Task: estimate the PBE result for YSc in No. 187 (-2.4% isotropic strain within the (0001) plane).
Answer: DOS near E$_{F}$ (about ±0.2 eV) 2.024 states/eV per atom, mean carrier speed at the Fermi energy 2.173 10⁵ m/s, energy relative to the unstrained structure 10.52 meV per atom and average of the two in-plane principal stresses (tension taken as positive) -2.520 GPa

Q: What does HSEsol give for an atomically thin sheet of CoBrCl (remark: doubtful: the run may have ended in a false, metastable or unconverged electronic or spin state)?
A: The calculated band gap is 2.61 eV.

Task: estimate the PBE result for ordered Hf$_{0.25}$Ti$_{0.75}$O$_{2}$ in No. 10 (remark: doubtful).
Answer: electron effective mass m* 0.92 m₀

Q: What does LAK give for ordered MgTi$_{0.5}$Hf$_{0.5}$O$_{3}$ in No. 146 (remark: doubtful)?
A: The electron effective mass m* is 5.85 m₀.